Compound, Space group, System, Functional, Remark, Result
a single Ta adatom on Ir(111), -, -, RPBE, the same calculation in r2SCAN+rVV10 missed its lab check on metal adatoms, atomic adsorption energy with respect to the isolated atom (negative means binding) -7.446 eV
gaseous GeBrI2, -, name: bromodiiodogermyl radical, ωB97M-V//ωB97X-D3(BJ), -, I 5p character of the vertically ionized orbital 41 %; Ge 4p character of the vertically ionized orbital 24 %; Ge 4s character of the vertically ionized orbital 18 %; Br 4p character of the vertically ionized orbital 14 %; root-mean-square (RMS) radius of the orbital from which the electron is removed in vertical ionization 2.4 angstrom
gas-phase ion-pair formation e⁻ + ZnMeEt → ZnEt⁺ + CH3⁻ + e⁻, -, -, ωB97M-V//ωB97X-D3(BJ), not checked against measurements, thermochemical onset at 0 K 10.04 eV
zinc-blende Ge0.5Si0.5, -, interstitial F atom (F_i), DD-RSH-CAM, a lower state may be missing; this method missed its lab check, (+/-) transition level above the valence band 0.33 eV; (+/-) transition level below the conduction band 0.67 eV
Co on N's site in free-standing monolayer h-BN, -, -, dielectric-dependent range-separated hybrid r²SCAN, such values missed their lab check, (+/0) donor level above the valence band 2.64 eV; ε(+1/0) vs. vacuum -5.21 eV; (0/-) acceptor level above the valence band 6.05 eV; ε(0/-1) vs. vacuum -1.79 eV
bare Ru(0001) surface, -, "C atom (bonded to 3 H and C; one of 2 alike) of intact adsorbed Ru(EtCp)2, coverage 0.99 per nm²", r²SCAN ΔSCF on r²SCAN+rVV10 geometries, "its lab check passed, but had no case like this; at best metastable, as a reacted form is lower", "C 1s core-level binding energy (CLBE, Fermi-level reference, aligned to one measured peak) 285.00 eV"
aqueous oxidation of the Si-Si bond of SiH-Si under the dimer of a nine-atom cage cut from Si(100) and capped with H (a cluster model of silicon) by peracetic acid, -, "3 further explicit waters, etchant at 1 mol/L, one-step oxidation", r²SCAN-D4/SMD//B3LYP-D4, this method missed its lab check, "complexation free energy at 25 °C (reactant complex minus separated reactants) 23.1 kJ/mol; Gibbs energy of the transition state relative to the separated reactants (2 Si-O bonds form, Si-Si breaks, O-O breaks and 4 H transfers, 25 °C) 71.7 kJ/mol; ΔGPC relative to isolated reactants (T = 25 °C) -437.6 kJ/mol"
Σ5 (001) twist grain boundary in bcc W, -, -, r²SCAN + Landauer transport, this method missed its lab check; may not be converged, area-specific resistance 2.01 fΩ m²; mean reflection coefficient for electrons 64.0 %; Landauer G/A 0.3180 ×10¹⁵ S/m²
oxygen vacancy (V_O) close to the interface between amorphous HfO2 and amorphous In3GaZn2O8, -, "2.8 Å into the amorphous In3GaZn2O8 from interface 2, total charge 0, reaction: the O vacancy + H2 → 2 H on its cations", HISS, one path at one site in one model; not checked against measurements, energy of the initial state with respect to the neutral site plus free H2 0.59 eV; transition-state energy relative to the isolated neutral site and gas-phase H2 1.29 eV; final-state energy relative to the isolated neutral site and gas-phase H2 0.09 eV
bare W(110) vs. a-SiO2 (4.1 OH/nm²), -, "initial uptake of MoOCl4 with no inhibitor, precursor at 10 Pa", transition-state theory on rev-vdW-DF2//r²SCAN+rVV10 (no better than guessing on published processes), "this method missed its lab check on sticking probabilities; first steps on ideal surfaces, not a film's selectivity; one patch of a glass that a learned potential made; the slab has a lower form; this approach missed its lab check on selectivity; uptake on W(110) may be too high", log10(R_W(110)/R_SiO2) for uptake at 250 °C 2.3; log10(R_W(110)/R_SiO2) for uptake at 400 °C 2.9; log10(R_W(110)/R_SiO2) for uptake at 550 °C 3.2
amorphous InGaZnO4 with a low mass density of 4.75 g cm⁻³, -, "Ga atom (bonded to 4 O; 3.86 Å from the defect) at an O vacancy (charge +2; the missing O was bonded to 2 In and 1 Zn; nearest metals Zn at 2.4 Å, Zn at 2.8 Å, In at 2.9 Å, Ga at 3.9 Å and Zn at 4.0 Å)", LAK on r²SCAN geometries, such values missed their lab check; a learned potential made the glass; includes a lasting rearrangement of the glass, C_Q (e²qQ/h) of ⁷¹Ga 23.2 MHz
amorphous Al2O3 with 7.2 OH/nm², -, "inhibitor layer of benzoic acid (bound by PhCOOH + OH* → C7H5O2* + H2O), 1.11 nm² cell", HSE06-D3(BJ)//r²SCAN+rVV10, r2SCAN+rVV10 missed its lab check on layers' densities and losses; one patch of a glass that a learned potential made; the slab has a lower form, coverage-dependent reaction energy per added molecule (0 to 0.9 molecules per nm²) -0.88 eV; coverage-dependent reaction energy per added molecule (0.9 to 1.8 molecules per nm²) -1.14 eV; coverage-dependent reaction energy per added molecule (1.8 to 2.7 molecules per nm²) -0.58 eV; coverage-dependent reaction energy per added molecule (2.7 to 3.6 molecules per nm²) -0.42 eV; coverage-dependent reaction energy per added molecule (3.6 to 4.5 molecules per nm²) -0.63 eV; coverage-dependent reaction energy per added molecule (4.5 to 5.4 molecules per nm²) 1.03 eV
isolated neutral Ni–Zn atom pair, -, "lowest electronic state found, classical scattering by the repulsive part of the potential, by centre-of-mass energy", scalar-relativistic PBE0, not checked against measurements, σm at 100 eV 3.50 Å²; σm at 300 eV 2.18 Å²; σm at 1000 eV 1.15 Å²; σm at 3000 eV 0.590 Å²
"SiC (polytype 3C, space group F-43m, dopant N, C-site dopant occupancy 6.25%, concentration 3.0×10²¹ cm⁻³)", -, "periodic array of neutral dopants, at the undoped r2SCAN lattice, no spin-orbit coupling", TASK on r²SCAN geometries, not checked against measurements; the Fermi level is uncertain, electron Fermi energy referenced to the conduction band edge 1.021 eV
CHCHCHCHCH* → CHCHCH* + C2H2* on Cu(111), -, -, optB88-vdW//rev-vdW-DF2, not checked against measurements, "reaction energy E_rxn, non-interacting separate adsorbates 0.86 eV"
tetragonal Nb3Be2, #127, -, RPBE + Boltzmann transport, the same calculation in r2SCAN missed its lab check; the mean free path is too short for Boltzmann transport to be reliable, "ρph along the a axis at 673 K 117 μΩ cm; ρph along the c axis at 673 K 68.4 μΩ cm; average electrical resistivity over crystal directions at 673 K, phonon scattering only 94.4 μΩ cm"
gaseous hfac, -, name: the neutral radical of the hexafluoroacetylacetonato ligand, binary-encounter-Bethe (BEB) theory on Hartree-Fock orbitals with an ωB97M-V threshold, -, peak electron-impact total ionization cross section (TICS) 14.6 Å²
(001) slab in vacuum with 7 cation layers cleaved from bulk α-PbO2-type SnO2 (space group Pbcn), -, "indexed on a 4.7 × 5.7 × 5.2 Å cell, bare", one-shot HSE06 on r²SCAN+rVV10 orbitals and geometries, this method missed its lab check; the k-mesh can miss a band edge, ionisation energy I from bulk Ev (mean of top and bottom faces) 9.24 eV
amorphous In2O3, -, "O atom (bonded to 3 In; 3.10 Å from the defect) (the higher in coupling of 2 such) at an O vacancy holding one H (charge +1; as H on metal; the missing O was bonded to 3 In; nearest metals In at 2.1 Å, In at 2.3 Å, In at 3.1 Å, In at 3.7 Å and In at 3.9 Å)", LAK on r²SCAN geometries, such values missed their lab check; a learned potential made the glass; includes a lasting rearrangement of the glass, ¹⁷O C_Q 4.01 MHz
ligand exchange reaction [Ga(H2O)6]³⁺ + NCS⁻ → [Ga(NCS)(H2O)5]²⁺ + H2O in water, -, "ligand, in any protonation state: thiocyanate", LC-ωPBE-D3(BJ)/SMD//B3LYP-D4 with no outer waters, the same calculation in ωB97M-V/SMD missed its lab check; the method's mean absolute error on like measurements is 8.8 log units, log10 of the stability constant at 25 °C 10.0
gas-phase ligand exchange Mo(CH2CHCH2)Cp(CO)2 + SiH2Cl2 → MoCpCl(CO)2 + SiH2ClCH2CHCH2, -, -, PW6B95-D3(BJ)//ωB97X-D3(BJ), "not checked against measurements; part of the path wasn't followed, so the barrier may be higher", activation enthalpy at 298 K relative to the separated reactants on the singlet surface 143.7 kJ/mol
"amorphous multicomponent oxide with In, Ga and Zn cations in a mole ratio of 2:1:1", -, "O atom (bonded to 1 Ga and 2 Zn at 1.84 to 1.89 Å), defect-free, quenched sample 6", r²SCAN with semicore states, such values missed their lab check; a learned potential made the glass, ¹⁷O C_Q 5.62 MHz
gaseous Co(CO)2(NO)(N2)⁺, -, "doublet, cation of: dicarbonyl(dinitrogen)(nitrosyl)cobalt", ωB97X-D3(BJ), -, distance from the Co centre to the nearest ligand C atom 1.956 angstrom; longest centre–ligand distance r_max(Co–C) 1.984 angstrom; distance from the Co centre to the nearest ligand N atom 1.830 angstrom; longest centre–ligand distance r_max(Co–N) 2.088 angstrom; angle subtended at Co by two C atoms 99 °; minimum C-Co-N angle 100 °
β-Si3N4 (0001) with surface densities of 6.0 nm⁻² for NH2 and 6.0 nm⁻² for NH, -, "C atom (in C3H12HfN3; bonded to 2 H, N and C) of the adsorbed product of the step N-Hf(NH2)(NEtMe)2* + NH3 → N-Hf(NH2)2(NEtMe)* + HNEtMe (earlier: Hf(NEtMe)4 binds at N-H and loses NEtMe as HNEtMe, then NH3 replaces the grafted group's NEtMe with NH2, releasing HNEtMe), coverage 0.67 per nm²", PBEsol ΔSCF on r²SCAN+rVV10 geometries, "its lab check passed, but had no case like this; the product may have lower forms", "EB(C 1s) (adsorbate-free surface E_vac = 0, calibrated to one experimental line) 289.50 eV"